Simulation summary

Compound, Space group, Theory, Lattice constant a [Å], Lattice constant c [Å]
VMoS₃Se, P3m1, PBE+D3(BJ), 3.180, 11.92